At the PBEsol level, C₄HfTa₂W (No. 25) shows an energy of formation of -0.57 eV per atom.
According to MACE-MPA-0 (machine-learned potential), MgZnSSe (R3m) has a volume of 23.6 Å³ per atom.
According to PBEsol, ScZr2NbO8 (I-4) has an energy of formation of -3.30 eV per atom.
According to r2SCAN+SOC, mercury(II) telluride (HgTe) (No. 216) ((001) in-plane biaxial strain of -3%) has an energy relative to the unstrained cell of 7.937 meV/atom and a mean in-plane stress, positive in tension of -1.230 GPa.